[DFT-r2SCAN] TaN in P-62m, hexagonal, C_{i} migration, kick-out ground state C_N, highest-energy saddle point of three-dimensional diffusion, 1 N nearest neighbours: minimum C-N distance = 1.43 Å, d(C–nearest ideal N site) = 1.23 Å, site-to-site distance d for the C jump = 1.34 Å